Computed values

The band of the symmetric C-H stretch of CH3 bonded to Si (2 modes per cell) at the reacting site after the step O-H* + SiMe3(OEt) → O-SiMe2(OEt)* + CH4 on α-cristobalite SiO2(101) with 4.9 single silanols per nm² (1.6 nm² cell) was studied in PBEsol (remark: not checked against measurements; the product may have lower forms; rough, from few k-points), where its IR intensity per cell summed over both in-plane directions equals 5.7 km/mol.